Calculated properties

r2SCAN+rVV10 run on clean Ni(111), reaction CoCp(CO)2 → Co(C5H5)(CO)* + CO* (dissociative adsorption), 0.83 nm² surface cell finished: q_Bader of the reacting Co atom at the TS = 0.63 e, q_Bader of the reacting C atom at the TS = 0.55 e